First-principles data

## amorphous In-Ga oxide (In:Ga = 1:1), Ga atom (neighbours O at 1.85, 1.91 and 1.93 Å; H at 1.57 Å; nearest metal Ga at 3.00 Å; 1.57 Å from the defect) at an O vacancy holding one H (charge +1; as H on metal; the missing O was bonded to 1 In and 2 Ga; nearest metals Ga at 1.9 Å, In at 2.3 Å, Ga at 2.8 Å, In at 3.5 Å and In at 3.6 Å)
LAK on r2SCAN geometries results
remark: such values missed their lab check; a learned potential made the glass
gallium-71 quadrupolar coupling C_Q: -27.6 MHz
ηQ: 0.25

## a-Ga-Zn-O (cation ratio Ga:Zn = 5:1), Ga atom (bonded to 4 O; 3.98 Å from the defect) at an O vacancy (charge 0; the missing O was bonded to 3 Ga; nearest metals Ga at 1.5 Å, Ga at 1.6 Å, Ga at 2.1 Å, Ga at 3.6 Å and Ga at 3.7 Å)
r2SCAN meta-GGA results
remark: such values missed their lab check; a learned potential made the glass
gallium-71 quadrupolar coupling C_Q: -13.9 MHz
ηQ: 0.84

## a-InGaZnO (In:Ga:Zn = 1:4:1), Ga atom (bonded to 5 O at 1.87 to 2.01 Å), pristine structure from quench run 5
r2SCAN with semicore states results
remark: such values missed their lab check; a learned potential made the glass
gallium-71 quadrupolar coupling C_Q: -15.3 MHz

## a-InGaZnO (In:Ga:Zn = 1:1:2), Ga atom (neighbours O at 1.91, 1.92, 1.96 and 1.98 Å; H at 1.66 Å; nearest metal Zn at 2.84 Å; 1.66 Å from the defect) at interstitial H (charge -1; as H on metal; nearest metals Ga at 1.7 Å, Zn at 1.8 Å, Zn at 2.3 Å, Ga at 2.4 Å and Ga at 3.5 Å)
LAK on r2SCAN geometries results
remark: such values missed their lab check; a learned potential made the glass; usually not the lowest form at this charge
gallium-71 quadrupolar coupling C_Q: 18.6 MHz
ηQ: 0.35

## Ga2O3 in the amorphous phase, Ga atom (bonded to 4 O at 1.82 to 1.85 Å), pristine structure from quench run 8
r2SCAN with semicore states results
remark: such values missed their lab check; a learned potential made the glass
gallium-71 quadrupolar coupling C_Q: -13.6 MHz

## a-InGaZnO (In:Ga:Zn = 2:1:3), Ga atom (bonded to 4 O; 3.98 Å from the defect) at interstitial H (charge +1; as a hydroxyl; nearest metals Zn at 2.5 Å, Zn at 2.5 Å, Zn at 2.6 Å, In at 2.7 Å and In at 3.2 Å)
HSE06 on r2SCAN geometries results
remark: such values missed their lab check; a learned potential made the glass; includes a lasting rearrangement of the glass
gallium-71 quadrupolar coupling C_Q: -16.4 MHz

## amorphous Ga-Zn oxide (Ga:Zn = 1:2), Ga atom (bonded to 5 O at 1.88 to 2.01 Å), defect-free, quenched sample 3
r2SCAN with semicore states results
remark: such values missed their lab check; a learned potential made the glass
gallium-71 quadrupolar coupling C_Q: 5.5 MHz

## a-InGaZnO (In:Ga:Zn = 1:2:1), Ga atom (with a share of the trapped electrons; neighbours O at 1.89, 1.92 and 2.00 Å; nearest metal In at 2.75 Å; 1.61 Å from the defect) at an O vacancy with one H 2.3 Å away (charge -1; as H on metal; the missing O was bonded to 1 In, 2 Ga and 1 Zn; the metals nearest to the vacant site are Ga at 1.6 Å, In at 1.7 Å, Ga at 2.5 Å, Zn at 2.6 Å and In at 3.7 Å)
HSE06 on r2SCAN geometries results
remark: such values missed their lab check; a learned potential made the glass; metals trap two of the electrons, and in HSE06 such forms are almost never as stable as charge +1
gallium-71 quadrupolar coupling C_Q: -23.1 MHz
ηQ: 0.86

## low-density amorphous InGaZnO4 (5.53 g/cm³), Ga atom (bonded to 4 O; 3.83 Å from the defect) at an O vacancy holding one H (charge -1; as H on metal; the missing O was bonded to 1 Ga and 2 Zn; nearest metals Zn at 1.2 Å, Zn at 1.8 Å, Ga at 1.9 Å, Zn at 3.3 Å and Ga at 3.8 Å)
r2SCAN meta-GGA results
remark: such values missed their lab check; a learned potential made the glass; it may ionize in a larger cell; metals trap two of the electrons, and in HSE06 such forms are almost never as stable as charge +1
gallium-71 quadrupolar coupling C_Q: -10.4 MHz
ηQ: 0.77

## a-Ga-Zn-O (cation ratio Ga:Zn = 2:1), Ga atom (bonded to 4 O at 1.83 to 1.90 Å) (the highest in coupling of 3 such), pristine structure from quench run 6
LAK on r2SCAN geometries results
remark: such values missed their lab check; a learned potential made the glass
gallium-71 quadrupolar coupling C_Q: 13.1 MHz

## a-InGaZnO (In:Ga:Zn = 1:3:2), Ga atom (bonded to 4 O; 3.41 Å from the defect) at an O vacancy (charge +2; the missing O was bonded to 1 In, 2 Ga and 1 Zn; nearest metals In at 2.1 Å, Zn at 2.3 Å, Ga at 2.4 Å, Ga at 2.4 Å and In at 2.8 Å)
r2SCAN meta-GGA results
remark: such values missed their lab check; a learned potential made the glass
gallium-71 quadrupolar coupling C_Q: -14.5 MHz
ηQ: 0.78

## a-InGaZnO (In:Ga:Zn = 1:3:6), Ga atom (bonded to 5 O; 2.37 Å from the defect) at interstitial H (charge +1; as a hydroxyl; nearest metals Ga at 2.4 Å, Ga at 2.5 Å, Zn at 2.6 Å, Zn at 2.7 Å and Ga at 2.9 Å)
LAK on r2SCAN geometries results
remark: such values missed their lab check; a learned potential made the glass
gallium-71 quadrupolar coupling C_Q: -15.3 MHz

## a-InGaZnO (In:Ga:Zn = 4:2:3), Ga atom (bonded to 4 O; 3.92 Å from the defect) at an O vacancy with one H 2.8 Å away (charge -1; as H on metal; the missing O was bonded to 3 In; the metals nearest to the vacant site are In at 1.9 Å, In at 2.0 Å, In at 2.5 Å, In at 3.1 Å and In at 3.2 Å)
LAK on r2SCAN geometries results
remark: such values missed their lab check; a learned potential made the glass; metals trap two of the electrons, and in HSE06 such forms are almost never as stable as charge +1
gallium-71 quadrupolar coupling C_Q: 17.4 MHz

## a-In-Ga-O (cation ratio In:Ga = 1:5), Ga atom (bonded to 4 O; 3.67 Å from the defect) at interstitial H (charge -1; as a hydroxyl; nearest metals Ga at 2.4 Å, Ga at 2.7 Å, In at 2.7 Å, Ga at 2.8 Å and In at 3.2 Å)
HSE06 on r2SCAN geometries results
remark: such values missed their lab check; a learned potential made the glass; it may ionize in a larger cell; metals trap two of the electrons, and in HSE06 such forms are almost never as stable as charge +1
gallium-71 quadrupolar coupling C_Q: 33.4 MHz

## a-InGaZnO (In:Ga:Zn = 3:1:1), Ga atom (bonded to 5 O at 1.85 to 2.00 Å), pristine structure from quench run 7
r2SCAN with semicore states results
remark: such values missed their lab check; a learned potential made the glass
gallium-71 quadrupolar coupling C_Q: -26.8 MHz

## amorphous In-Ga-Zn oxide (In:Ga:Zn = 3:2:1), Ga atom (bonded to 5 O; 3.26 Å from the defect) at interstitial H (charge -1; as a hydroxyl; nearest metals Ga at 2.5 Å, Ga at 2.6 Å, Ga at 2.6 Å, In at 2.8 Å and In at 2.8 Å)
HSE06 on r2SCAN geometries results
remark: such values missed their lab check; a learned potential made the glass; it may ionize in a larger cell; metals trap two of the electrons, and in HSE06 such forms are almost never as stable as charge +1; includes a lasting rearrangement of the glass
gallium-71 quadrupolar coupling C_Q: -24.5 MHz

## a-Ga-Zn-O (cation ratio Ga:Zn = 1:5), Ga atom (bonded to 4 O; 3.76 Å from the defect) at an O vacancy (charge +2; the missing O was bonded to 1 Ga and 3 Zn; nearest metals Zn at 2.2 Å, Zn at 2.4 Å, Zn at 2.8 Å, Ga at 2.9 Å and Ga at 3.1 Å)
r2SCAN meta-GGA results
remark: such values missed their lab check; a learned potential made the glass; includes a lasting rearrangement of the glass
gallium-71 quadrupolar coupling C_Q: 18.6 MHz
ηQ: 0.88

## a-InGaZnO (In:Ga:Zn = 1:1:4), Ga atom (bonded to 4 O; 3.29 Å from the defect) at interstitial H (charge +1; as a hydroxyl; nearest metals Zn at 2.3 Å, Ga at 2.4 Å, Zn at 2.5 Å, Ga at 2.6 Å and Zn at 3.1 Å)
LAK on r2SCAN geometries results
remark: such values missed their lab check; a learned potential made the glass; includes a lasting rearrangement of the glass
gallium-71 quadrupolar coupling C_Q: 11.4 MHz

## amorphous In-Ga oxide (In:Ga = 1:2), Ga atom (bonded to 5 O; 2.35 Å from the defect) at interstitial H (charge +1; as a hydroxyl; nearest metals Ga at 2.3 Å, Ga at 2.4 Å, In at 2.8 Å, Ga at 3.0 Å and Ga at 3.0 Å)
HSE06 on r2SCAN geometries results
remark: such values missed their lab check; a learned potential made the glass
gallium-71 quadrupolar coupling C_Q: 25.3 MHz

## a-InGaZnO (In:Ga:Zn = 2:3:1), Ga atom (bonded to 4 O; to 5 O without the defect; 3.06 Å from the defect) at interstitial H (charge -1; as a hydroxyl; nearest metals Ga at 2.3 Å, Zn at 2.5 Å, In at 2.6 Å, Ga at 3.1 Å and In at 3.1 Å)
r2SCAN meta-GGA results
remark: such values missed their lab check; a learned potential made the glass; metals trap two of the electrons, and in HSE06 such forms are almost never as stable as charge +1; includes a lasting rearrangement of the glass; the sign means little, as η is near 1
gallium-71 quadrupolar coupling C_Q: 9.2 MHz
ηQ: 0.97

## amorphous Ga-Zn oxide (Ga:Zn = 1:1), Ga atom (bonded to 4 O; 2.61 Å from the defect) at interstitial H (charge -1; as H on metal; nearest metals Zn at 1.7 Å, Zn at 1.7 Å, Ga at 2.6 Å, Ga at 3.0 Å and Zn at 3.4 Å)
LAK on r2SCAN geometries results
remark: such values missed their lab check; a learned potential made the glass; the structure isn't a minimum in HSE06; usually not the lowest form at this charge
gallium-71 quadrupolar coupling C_Q: 9.7 MHz

## amorphous In-Ga-Zn oxide (In:Ga:Zn = 10:1:1), Ga atom (bonded to 4 O at 1.82 to 1.87 Å), defect-free, quenched sample 7
r2SCAN with semicore states results
remark: such values missed their lab check; a learned potential made the glass
gallium-71 quadrupolar coupling C_Q: -12.3 MHz